DFT results

When the point defect Mn_{Fe} in KFeO2 [#122] (1-in-8 replacement) is calculated with r2SCAN meta-GGA, the net spin magnetic moment per cell is 1 Bohr magnetons and the largest single-site spin moment (m_max) is 3.670 Bohr magnetons.
When the point defect Pb_{Ga} in NaIn2GaF6 [#225] (1-in-4 replacement) is calculated with HLE16, the net spin magnetic moment per cell is 1.001 Bohr magnetons and the largest single-site spin moment (m_max) is 0.183 Bohr magnetons.
When the point defect P_{C} in SnC2O4 [#15] (1-in-12 replacement) is calculated with DFT-LDA, the net spin magnetic moment per cell is 1 Bohr magnetons and the largest single-site spin moment (m_max) is 0.335 Bohr magnetons.
When a substitutional vanadium impurity at the germanium site (6-fold site) in CaGe2O5 [#55] (1-in-8 replacement) is calculated with DFT-LDA, the net spin magnetic moment per cell is 1 Bohr magnetons and the largest single-site spin moment (m_max) is 0.909 Bohr magnetons.
We ran DFT (PBEsol) on the point defect P_{O} (3-fold site) in Y2ScAlO6 [#12] (1-in-36 replacement) and found that its net spin magnetic moment per cell is 1 Bohr magnetons and its largest single-site spin moment (m_max) is 0.357 Bohr magnetons.
We ran r2SCAN meta-GGA on the point defect Al_{Sb}^{0} in Ga2Al2P3Sb [#156] (cell size N_atoms = 32) (remark: doubtful) and found that its net spin magnetic moment per cell is 0.221 Bohr magnetons and its largest single-site spin moment (m_max) is 0.038 Bohr magnetons.
We ran r2SCAN+rVV10 on the point defect Ga_{Mg} in BaMg2FeH8 [#164] (1-in-6 replacement) (remark: doubtful) and found that its net spin magnetic moment per cell is 0.001 Bohr magnetons and its largest single-site spin moment (m_max) is 0.000 Bohr magnetons.
When the point defect V_{Mg}^{0} (site 2 of 3) in Mg3Cd3Zn2O8 [#38] (cell size N_atoms = 32) is calculated with DFT (PBEsol) (remark: doubtful), the net spin magnetic moment per cell is 0.368 Bohr magnetons and the largest single-site spin moment (m_max) is 0.053 Bohr magnetons.
When the point defect Ti_{Mg} in MgSiO3 post-perovskite [#63] (1-in-10 replacement) is calculated with r2SCAN+rVV10, the net spin magnetic moment per cell is 2 Bohr magnetons and the largest single-site spin moment (m_max) is 1.406 Bohr magnetons.
We ran PBEsol+SOC on Te substituting for Br in KIBr2 [R-3m] (1 in 14) and found that its net spin magnetic moment per cell is 0.998 Bohr magnetons, its largest single-site spin moment (m_max) is 0.319 Bohr magnetons and its magnitude of the largest atomic orbital magnetic moment is 0.264 Bohr magnetons.
When the point defect Nb_{Hf} in Zn2HfO4 [#55] (1-in-4 replacement) is calculated with r2SCAN meta-GGA, the net spin magnetic moment per cell is 0.999 Bohr magnetons and the largest single-site spin moment (m_max) is 0.766 Bohr magnetons.
We ran r2SCAN+rVV10 on the point defect Pt_{V} in zircon-type BiVO4 (1-in-6 replacement) and found that its net spin magnetic moment per cell is 1 Bohr magnetons and its largest single-site spin moment (m_max) is 0.294 Bohr magnetons.